First-principles data

Task: estimate the r2SCAN+SOC result for AuPdZr4 in #123.
Answer: V/N 20.5 Å^3/atom

Q: What does r2SCAN+D3(BJ) give for a freestanding sheet of Ga5InSe2S4 in #8 (2 layers thick)?
A: The electron effective mass is 0.21 m_e.

Task: estimate the hybrid DFT (HSE06) result for Pd3Pt2 in #139.
Answer: mean density of states in a window of roughly ±0.4 eV centred on EF 1.208 states/eV per atom

Q: What does DFT (PBEsol) give for the (100) surface of Ag2SbF8 in C2/m (10.0 Å film)?
A: The surface formation energy is 0.15 J/m^2.

Task: estimate the r2SCAN+D3(BJ)-ATM result for HgNaF3 in #161.
Answer: ΔEf -2.15 eV atom⁻¹

Task: estimate the r2SCAN+rVV10 result for a neutral Y vacancy (site 1 of 2) in LaY3Te4 in Cmmm (48-atom cell).
Answer: mean density of states in a window of roughly ±0.4 eV centred on EF 0.574 states/eV per atom

Q: What does DFT-LDA give for HgSnSe2 in #160?
A: The calculated lowest direct bandgap is 0.471 eV.

Task: estimate the DFT (PBEsol) result for the (101) facet of PdMg2 in #140 (6.3 Å thick film).
Answer: surface formation energy 1.12 J/m^2